Calculated properties

PBEsol gives InAl3P3As(010) surface (Cm) (4.0 Å thick film) an ionization potential of 5.80 eV.
rVV10 gives the point defect S_Se⁰ (site 1 of 3) in TaW3S5Se3 (Cm) (periodic cell with 24 atoms) a density of states within about 0.4 eV of the Fermi level of 0.284 states/eV per atom.
PBEsol predicts that Ag2Te3(010) surface (Immm) (4.3 Å thick film) has a work function of 4.16 eV.
r2SCAN predicts that TaW2Mo (Fm-3m) has an energy of formation of -0.07 eV per atom.
optB88-vdW predicts that Ti2CrCN2(001) surface (Immm) (13.3 Å thick film) has a net moment of 0.37 μB per atom.
r2SCAN predicts that the point defect Fe_V (site 1 of 7) in V15Mn (Cmmm) (1 of 30 replaced) has a density of states within about 0.4 eV of the Fermi level of 1.330 states/eV per atom.
r2SCAN predicts that the (110) surface of MgZrZn2 (P4/mmm) (10.9 Å film) has a mean distance to the nearest neighbour of 2.809 Å, a distance between the film's outermost nuclei of 9.319 Å and a shortest distance between two atoms of 2.775 Å.
r2SCAN+D3(BJ) predicts that the point defect V_In⁰ (next to 1 P and 3 Sb) in In2Al2PSb3 (Pm) (periodic cell with 32 atoms) has a calculated gap between filled and empty levels of 0.000 eV.
MACE-MPA-0 (machine-learned potential) predicts that MgZn2NiO4 (Cmmm) has a bulk modulus of 174 GPa.
r2SCAN gives Fe5Pt2Pd2Ni (P4mm) a lowest optical phonon at the zone centre (negative if imaginary) of 47.28 cm⁻¹.
r2SCAN+rVV10 gives Hf substituting for Mo (site 2 of 2) in WMo4Rh5 (P4/mmm) (25% Hf) a density of states within about 0.4 eV of the Fermi level of 0.648 states/eV per atom.
PBEsol predicts that the point defect Co_Pt in Pt3In8Ga (Pm-3m) (1 of 6 replaced) has a substitution energy of 1.66 eV.
rev-vdW-DF2 gives Cu4Si (I4/m) a density of states within about 0.2 eV of the Fermi level of 0.265 states/eV per atom.
BEEF-vdW predicts that the point defect Pt_Cu (site 1 of 2) in Cu (C2/m) (1 of 27 replaced) (remark: doubtful: it includes the strain energy of another functional's geometry) has a substitution energy of -0.59 eV.
r2SCAN gives ScRh3B2 (P6/mmm) a lattice constant a of 5.349 Å and a lattice constant c of 3.047 Å.
vdW-DF-cx predicts that Ba2VO4 (I4/mmm) has a net moment of 0.11 μB per atom.
HSE06 predicts that the point defect Ge_Pt in Pt2CuAl (P4/mmm) (1 of 16 replaced) has a substitution energy of 2.12 eV.
PBEsol gives Zr substituting for Ti (site 2 of 3) in Ti7VC4 (R3m) (14.3% Zr) a density of states within about 0.4 eV of the Fermi level of 0.632 states/eV per atom.
PBEsol gives TlNiO3(100) surface (Pnma) (8.0 Å thick film) (remark: doubtful) a surface energy of 0.98 J/m².
LDA predicts that the point defect v_Ti⁰ in Ti2VO6 (P42/mnm) (periodic cell with 36 atoms) has a net spin moment of the cell of 0.000 μB and a largest spin moment on one atom of 0.000 μB.
HSE06 gives Y4Ni2Si3Ge (Cm) a density of states within about 0.4 eV of the Fermi level of 0.396 states/eV per atom, a spin polarisation near the Fermi level of 26.18 % and a largest spin moment on one atom of 0.183 μB.
r2SCAN gives FeRu3Ga2 (Amm2) a volume of 13.4 Å³ per atom.
LDA gives La3Bi2S (P-3m1) (remark: doubtful: it includes the strain energy of another functional's geometry) an energy of formation of -1.42 eV per atom.
SevenNet-l3i5 (machine-learned potential) predicts that VRh3Ga2 (P4/mmm) has a lowest optical phonon at the zone centre (negative if imaginary) of 49.90 cm⁻¹.
r2SCAN gives the point defect P_O (site 2 of 2) in Pb3O4 (P42/mbc) (1 of 16 replaced) a substitution energy of 4.15 eV.
r2SCAN predicts that the point defect Al_Ge in Mg2Rh5B2Ge (P4/mbm) (1 of 4 replaced) has a density of states within about 0.4 eV of the Fermi level of 0.220 states/eV per atom.
HSE06 predicts that MgLaCuGa2(100) surface (I-4m2) (6.4 Å thick film) has a work function of 3.39 eV.
PBEsol predicts that Co4Fe3Ni (P-6m2) has a net moment of 1.74 μB per atom.
PET-MAD-S 1.6 (machine-learned potential) gives the (110) surface of YLuS3 (Cmcm) (14.3 Å film) a surface energy of 1.10 J/m².
HSE03 gives In5PAs2Sb2(100) surface (I-4m2) (4.4 Å thick film) an electron affinity of 3.61 eV.
v2-sregTM gives Pd3CuGa2(101) surface (P4/mmm) (11.7 Å thick film) a work function of 4.46 eV.
B3PW91 predicts that Si substituting for N in La4NS3Cl3 (P63mc) (1 in 4) has a calculated widest gap near the Fermi level of 1.419 eV, a calculated gap between filled and empty levels of 1.066 eV, a net spin moment of the cell of 1 μB and a largest spin moment on one atom of 0.214 μB.